Computed values

Formula & Space group & System & Theory & Remark & Result \\
\hline
cubic Al$_2$Ta$_3$C & P4$_1$32, No. 213 & Mo$_{\mathrm{Ta}}$, 1 in 12 & LDA & doubtful: it includes the strain energy of another functional's geometry & ΔE$_{sub}$ 0.50 eV \\
Sc5Co4Cu & P4/mmm & - & HISS & - & theoretical energy gap 0.00 eV \\
monoclinic Sn$_8$Cu$_2$Au$_3$Pd & Pm, No. 6 & - & PBEsol & - & electronic DOS in a window of about ±0.4 eV centered on the Fermi energy 0.376 states/eV per atom; enthalpy of mixing ΔH$_{mix}$ from the R-3m end members Pd$_2$CuSn$_4$ and Au$_2$CuSn$_4$ -2.228 meV per atom \\
tetragonal AlGa$_3$In$_2$As$_6$ & P-4m2, No. 115 & Hg$_{\mathrm{Ga}}$ (site 2 of 2), 1 in 6 & r²SCAN+D3(BJ) & - & theoretical largest energy gap near the Fermi level 0.387 eV; theoretical E$_{gap}$ (HOMO-LUMO) 0.000 eV \\
CaTi2In4 & I4/mmm & - & r2SCAN & - & crystal density 6.378 g/cm^3; mean NN distance 2.959 Å; lattice constant a 7.402 Å; c lattice constant 5.655 Å; mean interatomic distance between indium and its 11 nearest neighbouring atoms 3.114 Å \\
orthorhombic Co$_3$Fe$_5$B$_8$ & Pmm2, No. 25 & - & BEEF-vdW & - & electronic DOS in a window of about ±0.4 eV centered on the Fermi energy 0.685 states/eV per atom; spin polarization around the Fermi energy -30.89 %; highest spin moment of any atom 1.271 Bohr magnetons \\
M-type TaGdO$_4$ & C2/c, No. 15 & Zr$_{\mathrm{Gd}}$, 1 in 4 & r²SCAN0 & doubtful & total magnetization of the cell 20.25 Bohr magnetons; highest spin moment of any atom 6.804 Bohr magnetons \\
monoclinic Sn$_4$Pt$_3$(110) & C2/m, No. 12 & 8.0 Å film & HISS & - & theoretical energy gap 0.00 eV \\